Simulation summary

According to DFT (r2SCAN), the (110) surface of MgCdTe2 [Pmc21] (7.9 Å film) has a surface energy σ of 0.29 J m⁻².
At the HISS level, the (10-10) facet of Mg-Au-Bi compound Mg₆AuBi₂ [P-62m, #189] (6.6 Å thin film) (remark: doubtful: it includes the strain energy of another functional's geometry) shows a surface energy σ of 0.53 J m⁻².
At the hybrid DFT (HSE06) level, the (100) facet of Ca-Ag-Zn compound Ca₃Ag₂Zn [Cmmm, #65] (10.2 Å thin film) (remark: doubtful: it includes the strain energy of another functional's geometry) shows a surface energy σ of 0.57 J m⁻².
At the r2SCAN+D3(BJ)-ATM level, the (100) facet of Rh-Pt compound Rh₃Pt [I4/mmm, #139] (3.8 Å thin film) shows a surface energy σ of 2.76 J m⁻².
According to hybrid DFT (HSE06), the (010) Au₂GeBi₂ surface [P-1, #2] (18.0 Å thin film) (remark: doubtful: it includes the strain energy of another functional's geometry) has a surface energy σ of 0.50 J m⁻².
According to DFT (r2SCAN), the (100) facet of Pt-Pd-Zn compound PtPd₈Zn₂ [C2/m, #12] (6.7 Å thin film) has a surface energy σ of 1.83 J m⁻².
According to MACE-MPA-0 (machine-learned potential), the (100) facet of hafnium vanadium oxide (HfVO₄) [Pmmm, #47] (7.7 Å thin film) has a surface energy σ of 1.48 J m⁻².
According to DFT (r2SCAN), the (100) facet of Ta-Pt compound Ta₄Pt [I4/m, #87] (10.6 Å thin film) has a surface energy σ of 2.62 J m⁻².
At the hybrid DFT (HSE06) level, the (110) Ti₈C₃N₂ surface [C2/m, #12] (15.4 Å thin film) (remark: doubtful: it includes the strain energy of another functional's geometry) shows a surface energy σ of 2.57 J m⁻².
According to DFT (r2SCAN), the (11-20) facet of Ru-Ni-Cu compound Ru₂Ni₃Cu₂ [R3m, #160] (6.4 Å thin film) (remark: doubtful) has a surface energy σ of 2.28 J m⁻².
At the SevenNet-0 (machine-learned potential) level, the (110) aluminum niobate surface [C2/c, #15] (8.6 Å thin film) shows a surface energy σ of 1.09 J m⁻².
At the hybrid DFT (HSE06) level, the (10-10) facet of Sc-Rh-Au-Ag compound Sc₄RhAu₂Ag [R-3m, #166] (4.1 Å thin film) (remark: doubtful: it includes the strain energy of another functional's geometry) shows a surface energy σ of 1.37 J m⁻².
According to DFT (PBEsol), the (11-20) surface of CsMnBiCl6 [P312] (13.7 Å film) has a surface energy σ of 0.16 J m⁻².
According to hybrid DFT (HSE06), the (11-20) facet of La-Ag-Sn compound LaAg₂Sn [P6₃/mmc, #194] (11.9 Å thin film) (remark: doubtful: it includes the strain energy of another functional's geometry) has a surface energy σ of 0.91 J m⁻².
According to DFT (r2SCAN), the (010) surface of YAlN2 [Pna21] (10.5 Å film) has a surface energy σ of 1.56 J m⁻².
At the hybrid DFT (HSE06) level, the (10-10) surface of Zr3RhNi2Ga3 [P-62m] (6.0 Å film) (remark: doubtful: it includes the strain energy of another functional's geometry) shows a surface energy σ of 2.34 J m⁻².
At the DFT (r2SCAN) level, the (110) facet of Y-Ir-Zn compound Y₅IrZn₄ [P4/mmm, #123] (7.4 Å thin film) shows a surface energy σ of 1.19 J m⁻².
At the hybrid DFT (HSE06) level, the (010) surface of IrCo5Al6 [Cmmm] (12.1 Å film) (remark: doubtful: it includes the strain energy of another functional's geometry) shows a surface energy σ of 2.51 J m⁻².
According to DFT (r2SCAN), the (10-10) facet of lithium lanthanum arsenide (Li₃LaAs₂) [P-3m1, #164] (11.2 Å thin film) has a surface energy σ of 1.15 J m⁻².
According to r2SCAN+D3(BJ), the (110) surface of Al2SiSe [I-42d] (6.0 Å film) (remark: doubtful: it includes the strain energy of another functional's geometry) has a surface energy σ of 0.95 J m⁻².
According to DFT (r2SCAN), the (010) facet of Sr-Pd-Zn compound Sr₂Pd₂Zn₃ [C2/m, #12] (10.3 Å thin film) has a surface energy σ of 0.94 J m⁻².
At the r2SCAN+SOC level, the (100) facet of calcium copper arsenide (CaCu₂As₂) [P4/nmm, #129] (8.2 Å thin film) (remark: doubtful: it includes the strain energy of another functional's geometry) shows a surface energy σ of 0.81 J m⁻².
According to DFT (PBEsol), the (100) facet of Mg-In compound Mg₅In [Amm2, #38] (6.5 Å thin film) has a surface energy σ of 0.77 J m⁻².
At the hybrid DFT (HSE06) level, the (110) facet of Ru-Ni-Al compound RuNi₄Al₅ [P4/mmm, #123] (4.1 Å thin film) (remark: doubtful: it includes the strain energy of another functional's geometry) shows a surface energy σ of 1.96 J m⁻².